Computed values

At the HSE06 hybrid DFT level, a neutral Ba vacancy (14-fold site) in Ba3Al5 (space group P63/mmc) (32-atom cell, Al-rich) (remark: doubtful: it includes the strain energy of another functional's geometry) shows an energy of formation of 1.53 eV.

According to r2SCAN meta-GGA, a neutral Ag-on-Cu antisite in FrAg2CuSe2 (space group C2/m) (24-atom cell, from the pure elements) has an energy of formation of 0.05 eV.

According to SCAN+rVV10, a neutral vacant Ta site (Va_Ta) in TaCoAl5 (space group P4/mmm, #123) (28-atom cell, from the pure elements) (remark: doubtful: it includes the strain energy of another functional's geometry) has an energy of formation of 0.18 eV.

At the GGA-PBEsol level, a neutral vacant N site (Va_N) in Cs2FeNiC6N6 (space group Fm-3m, #225) (32-atom cell, from the pure elements) shows an energy of formation of 4.56 eV.

At the PET-OMat-S (machine-learned potential) level, a neutral vacant Ga site (Va_Ga) (site 4 of 5) in Ga5N2P3 (space group Cm, #8) (30-atom cell, from the pure elements) shows an energy of formation of 3.75 eV.

At the PET-OMAD-S (machine-learned potential) level, a neutral native Pt interstitial (Pt_i) in La3RhPt2Sn3 (space group P31m, #157) (27-atom cell, from the pure elements) shows an energy of formation of 1.46 eV.

According to GGA-PBEsol, a neutral vacant Rh site (Va_Rh) (site 1 of 4) in SrLa3Rh8 (space group R3m, #160) (36-atom cell, from the pure elements) has an energy of formation of 1.75 eV.

At the GGA-PBEsol level, a neutral Ni vacancy in CaPdNiAl5 (space group Imm2) (32-atom cell, from the pure elements) shows an energy of formation of 1.93 eV.

At the GGA-PBEsol level, a neutral native F interstitial (F_i) in Rb2PdF5 (space group P4/mmm, #123) (32-atom cell, from the pure elements) shows an energy of formation of -1.14 eV.

According to MS-B86bl, a neutral interstitial B atom (B_i) in V2Pt3 (space group I4/mmm, #139) (25-atom cell, Pt-rich) (remark: doubtful: it includes the strain energy of another functional's geometry) has an energy of formation of 1.19 eV.

According to r2SCAN meta-GGA, a neutral Zn vacancy (site 1 of 2) in CdZn2S3 (space group R3m) (24-atom cell, from the pure elements) has an energy of formation of 4.52 eV.

At the r2SCAN meta-GGA level, a neutral vacant S site (Va_S) (site 2 of 4) in a sheet of Hf3PtS8 (36-atom cell, from the pure elements) shows an energy of formation of 2.88 eV.